Computed values

| crystal | symmetry | functional | result |
|---|---|---|---|
| mercury neptunium tin iodide HgNpSnI6 | #149 | r2SCAN+rVV10 | calculated band gap 0.15 eV |
| Mn-Cu-Au compound MnCu4Au3 | #51 | r²SCAN | net moment 0.00 μB per atom |
| Sr-Mg-Zn compound Sr3Mg7Zn2 | #166 | r²SCAN | permittivity at 633 nm (ε1) -12; permittivity at 633 nm (ε2) 9.6 |
| La-Ag-In compound La6AgIn5 | #65 | r²SCAN | mean interband ε2 from 800 to 2500 nm 35 |